Co4ZrTaSi4 (Cmmm), -0.8% biaxial strain in the (001) plane
functional: MS-B86bl
average volume per atom: 12.7 Å^3/atom

RbTlSe (R3m, No. 160)
functional: MGGAC
hole effective mass mh* harmonically averaged over directions: 1.020 m₀

W5Ru3 (P-4m2)
functional: DFT (PBEsol)
modulus of rigidity (Hill average): 121.3 GPa
Young's modulus (Voigt–Reuss–Hill average): 323.6 GPa
elastic stiffness constant C11: 593.7 GPa
elastic stiffness constant C12: 176.2 GPa
elastic stiffness constant C13: 199.8 GPa
elastic stiffness constant C33: 583.2 GPa

W2Co3Al (Cmmm, No. 65)
functional: EAM (force field)
modulus of rigidity (Hill average): 46.26 GPa
Young's modulus (Voigt–Reuss–Hill average): 127.4 GPa
Voigt-Reuss-Hill Poisson ratio ν_VRH: 0.377
longitudinal wave speed cL in a polycrystal: 4.509 km s⁻¹
transverse wave speed cT in a polycrystalline solid: 2.004 km s⁻¹
elastic-constant Debye temperature TD: 281.2 K

Ti2AlN (P63/mmc, No. 194)
functional: DFT-LDA
average volume per atom: 12.6 Å^3/atom

half-Heusler ZrRhBi
functional: r2SCAN meta-GGA
average volume per atom: 21.9 Å^3/atom

In3Al2AsSb4 (R3m, No. 160), biaxial ε∥ = -1.5%, (0001) plane
functional: r2SCAN meta-GGA
average volume per atom: 30.8 Å^3/atom

Ba2Ag2Al (Immm, No. 71)
functional: DFT (PBEsol)
average volume per atom: 28.6 Å^3/atom

Cd2GeSiAs2P2 (C2, No. 5)
functional: r2SCAN+SOC
average volume per atom: 23.2 Å^3/atom

Ag2GaBSSe3 (P1, No. 1), biaxial ε∥ = -1%, (001) plane
functional: PBEsol+D3(BJ)
energy relative to the unstrained structure: 0.884 meV per atom
mean in-plane stress (negative in compression): -0.712 GPa

TaRuRhNi (Pmmm)
functional: DFT-LDA
calculated electronic band gap: 0.00 eV

PdAuIn2 (P-3m1, No. 164)
functional: HSE06 hybrid DFT
average volume per atom: 21.4 Å^3/atom

Rb2SrCd2S4 (C2/m, No. 12), +2% (001) biaxial strain, out-of-plane dimension fixed
functional: r2SCAN meta-GGA
remark: without LO-TO splitting
highest-frequency Γ mode without LO–TO splitting: 287 cm^-1

double perovskite Sr2AlTaO6 (Fm-3m), -1.2% uniaxial strain along [001]
functional: r2SCAN meta-GGA
energy relative to the unstrained structure: 1.447 meV per atom
tension-positive uniaxial stress: -3.335 GPa

RhCu2In (I-4m2, No. 119)
functional: DFT (PBEsol)
bulk modulus: 164 GPa

BaAu2Ge2 (I4/mmm, No. 139)
functional: r2SCAN meta-GGA
DOS within ~0.2 eV of EF: 0.355 states/eV per atom
ħω_p (directional average): 5.228 eV
intraband plasma frequency ωp (E ∥ ab): 4.974 eV
intraband plasma frequency ωp (E ∥ c): 5.702 eV
product of resistivity and electron mean free path, averaged over directions: 15.25 10⁻¹⁶ Ω m²
ρ0λ within the basal plane: 16.13 10⁻¹⁶ Ω m²

HfGe3O8 (Cmmm, No. 65)
functional: HLE17
calculated electronic band gap: 2.28 eV

K2AuAs (Cmcm, No. 63)
functional: r2SCAN meta-GGA
remark: doubtful
average high-frequency dielectric constant: 6.453
directionally averaged long-wavelength refractive index: 2.540

TlSrFCl2 (P21/m)
functional: rVV10
lowest zone-center optical phonon frequency (negative if imaginary): 30.00 cm^-1

Ti3TaIn2 (P4/mmm, No. 123), P = 7.5 GPa
functional: r2SCAN meta-GGA
ΔV/V: -5.535 %

CoPt3Al4 (R3, No. 146), P = 3 GPa
functional: r2SCAN+rVV10
DOS within ~0.2 eV of EF: 0.573 states/eV per atom

Mg8Cu2AlZn (P422, No. 89), uniaxial strain ε = -1% along [001]
functional: r2SCAN+D3(BJ)
DOS within ~0.4 eV of EF: 0.338 states/eV per atom

MoAu (Pmmn, No. 59)
functional: HSE03
calculated electronic band gap: 0.00 eV

Ca2MgAsSb (Cmc21, No. 36)
functional: r2SCAN meta-GGA
static relative permittivity: 14.9